First-principles data

Compound	Symmetry	Case	Functional	Remark	Result	lab value
hexagonal zirconium(IV) telluride (ZrTe₂)	P6₃mc	Y_Zr, dopant: Y, 25%	r2SCAN+D3(BJ)	-	D(E) averaged from about 0.4 eV below to about 0.4 eV above EF 0.328 states/eV per atom	-
tetragonal TiNi₅As	P4/mmm	-	r2SCAN	-	D(E) averaged from about 0.4 eV below to about 0.4 eV above EF 0.488 states/eV per atom	-
orthorhombic SrMgPtGa₂(100) slab	Imm2	6.5 Å thick layer	r2SCAN+SOC	-	workfunction 3.5 eV	-
rhombohedral Cs₂K₂HgSb₂(112̄0) slab	R3̄m	6.1 Å thick layer	HSE06	-	calculated minimum vertical band gap 1.151 eV	-
CdTiTeO6	P312	-	OFR2	doubtful	hole effective mass mh* harmonically averaged over directions 1.847 m0	-
hexagonal Ga₅BN₆	P6̄2m	-	vdW-DF3-opt2	-	enthalpy of formation -0.3 eV atom⁻¹	-
tetragonal strontium hafnium oxide	-	-	r2SCANh	-	calculated maximum bandgap in the neighbourhood of the Fermi energy 5.494 eV; calculated ε(lowest unoccupied) − ε(highest occupied) 5.494 eV	SrHfO3 (cubic perovskite, Pm-3m): band gap 6.1 eV
monoclinic CaLa₂Ni₄Ga₂	C2/m	-	HSE06	-	calculated bandgap 0.0 eV	-
cubic AgSnSb	F4̄3m	-	MACE-MPA-0 (machine-learned potential)	-	volume 27 A^3/atom	-
rhombohedral RuPt	R3̄m	Pt_Ru[0], simulation box of 32 atoms	PBEsol	-	D(E) averaged from about 0.4 eV below to about 0.4 eV above EF 1.271 states/eV per atom	-
cubic Ti₂NbIn	Fm3̄m	Zr_Ti, 1 out of 16	rMS-RPBEl	doubtful: it includes the strain energy of another functional's geometry	substitution energy 0.2 eV	-
monoclinic Al₃B₅N₅P₃	Cm	V_B[0] (site 1 of 5), simulation box of 32 atoms	vdW-DF2	doubtful: the moment doesn't fit the electron count, so bands are partly filled on this k-mesh	M_tot per cell 0.500 μ_B; highest spin magnetic moment among all atomic sites 0.192 μ_B	-